Calculated properties

When RbNaHfBr6 [P-31c] is calculated with r2SCAN+rVV10, the mean electron mass is 7.80 m_e.

We ran r2SCAN meta-GGA on BaTaF7 [#11] and found that its mean electron mass is 14.00 m_e.

When TaCoRuSn [#216] is calculated with r2SCAN meta-GGA, the mean electron mass is 0.41 m_e.

When Rb3WI2F6 [C2/m] is calculated with r2SCAN+U, the mean electron mass is 42.00 m_e.